First-principles data

formula; system; theory; remark; result
clean Cu(110); reaction Ru(tmm)(CO)3 → Ru(CO)3* + tmm* (Ru(tmm)(CO)3 = tricarbonyl(trimethylenemethane)ruthenium), A = 1.08 nm² per cell; r2SCAN+rVV10; "this method missed its lab check on barriers; a higher saddle may lie on the way; crowded by its periodic images"; transition-state energy relative to the separated reactants -2.50 eV
clean W(110); "reaction Al(iBu)3 → C12H26Al* + H* (by C-H scission; Al(iBu)3 = triisobutylaluminium) at a full inhibitor layer of butanethiol (bound by BuSH → C4H9S* + ½ H2; 6.1 per nm²), A = 1.48 nm² per cell"; optB88-vdW//r2SCAN+rVV10; "not checked against measurements; from a constrained structure, not a true saddle"; "transition-state energy relative to the separated reactants 4.60 eV; energy barrier with respect to the adsorbed state 5.37 eV; shift of the transition-state energy by the inhibitor, inhibited less uninhibited surface, each at its best site 6.69 eV"
clean Ru(0001); "reaction [C9H21NO3Si]H* + Ru(EtCp)2 → [C9H21NO3Si]Ru(EtCp)* + EtCpH (Ru(EtCp)2 = bis(ethylcyclopentadienyl)ruthenium) at a full inhibitor layer of (3-aminopropyl)triethoxysilane (bound by APTES → SiC9H22NO3* + ½ H2; 1.3 per nm²), A = 1.57 nm² per cell"; optB88-vdW//r2SCAN+rVV10; "not checked against measurements; from a constrained structure, not a true saddle"; "transition-state energy relative to the separated reactants 1.59 eV; energy barrier with respect to the adsorbed state 2.76 eV"
a-HfO2 with a surface OH coverage of 6.7 per nm²; "reaction [C2H5O]* + Hf(NEtMe)4 → NEtMe* + [C2H5O]Hf(NEtMe)3 (Hf(NEtMe)4 = tetrakis(ethylmethylamido)hafnium) at a full inhibitor layer of ethanol (bound by EtOH + OH* → C2H5O* + H2O; 5.9 per nm²), A = 1.19 nm² per cell"; rev-vdW-DF2//r2SCAN+rVV10; "not checked against measurements; from a constrained structure, not a true saddle; one patch of a glass that a learned potential made"; transition-state energy relative to the separated reactants 2.22 eV
clean TiN (100) facet; "reaction RuCpEt(CO)2 → Ru(C5H5)(CO)2* + Et* (RuCpEt(CO)2 = dicarbonyl(cyclopentadienyl)(ethyl)ruthenium) at a full inhibitor layer of butanethiol (bound by BuSH → C4H9S* + ½ H2; 5.6 per nm²), A = 1.78 nm² per cell"; rev-vdW-DF2//r2SCAN+rVV10; "not checked against measurements; from a constrained structure, not a true saddle; the reference layer relaxed to a lower form"; "transition-state energy relative to the separated reactants 5.46 eV; shift of the transition-state energy by the inhibitor, inhibited less uninhibited surface, each at its best site 5.52 eV"
a-SiO2 with a surface OH coverage of 4.1 per nm²; "reaction [C6H5O]* + MoO2Cl2 → Cl* + [C6H5O]MoO2Cl at a full inhibitor layer of phenol (bound by phenol + OH* → C6H5O* + H2O; 4.1 per nm²), A = 1.45 nm² per cell"; r2SCAN+rVV10; "not checked against measurements; one patch of a glass that a learned potential made; the slab has a lower form"; "transition-state energy relative to the separated reactants 1.54 eV; energy barrier with respect to the adsorbed state 2.03 eV; adsorbed-product state energy with respect to the isolated reactants 0.47 eV; reaction energy including product desorption, relative to the separated reactants 1.18 eV"
clean Mo(110); "reaction Si(NCO)4 → Si(NCO)3* + NCO* at a full inhibitor layer of aniline (bound by aniline → C6H6N* + ½ H2; 2.6 per nm²), A = 1.54 nm² per cell"; optB88-vdW//r2SCAN+rVV10; "not checked against measurements; an unconfirmed saddle"; "transition-state energy relative to the separated reactants 1.02 eV; energy barrier with respect to the adsorbed state 1.88 eV; shift of the transition-state energy by the inhibitor, inhibited less uninhibited surface, each at its best site 4.46 eV"
a-Si3N4 with 4.3 NH2/nm² and 4.3 NH/nm²; "reaction N-H* + Hf(NMe2)4 → N-Hf(NMe2)3* + HNMe2 (Hf(NMe2)4 = tetrakis(dimethylamido)hafnium) at a full inhibitor layer of (3-aminopropyl)triethoxysilane (bound by APTES → SiC9H22NO3* + H*; 1.7 per nm²), A = 1.16 nm² per cell"; ωB97M-V//r2SCAN+rVV10; "not checked against measurements; an unconfirmed saddle; its edge-sharing tetrahedra may be unusually reactive; one patch of a glass that a learned potential made; the reference layer relaxed to a lower form; the slab has a lower form"; "transition-state energy relative to the separated reactants -0.16 eV; energy barrier with respect to the adsorbed state 0.92 eV; shift of the transition-state energy by the inhibitor, inhibited less uninhibited surface, each at its best site 0.82 eV"